Hf2V2CN2 (No. 44) by HSE → average volume per atom 12 Å³ per atom
Ta2ZrWC2 (No. 156) by MACE-MPA-0 (machine-learned potential) (remark: without LO-TO splitting) → highest-frequency Γ mode without LO–TO splitting 475 cm-1